* 3C-carborundum [No. 216], Nb on the Si site (NbSi), charge +1, defect conc. 1E20 cm-3, w/o free-carrier scattering: PBEsol (partly with r2SCAN force constants) + T-matrix and Boltzmann transport (remark: the same calculation in r2SCAN missed its lab check on dopants that give free carriers; the defect's scattering is probably a little low; from a small supercell, whose images affect the defect strongly) mean phonon-defect scattering rate (2 THz) 0.83 ns⁻¹, mean phonon-defect scattering rate (3 THz) 7.1 ns⁻¹, mean phonon-defect scattering rate (4 THz) 70 ns⁻¹, mean phonon-defect scattering rate (6 THz) 200 ns⁻¹, mean phonon-defect scattering rate (8 THz) 100 ns⁻¹, mean phonon-defect scattering rate (12 THz) 73 ns⁻¹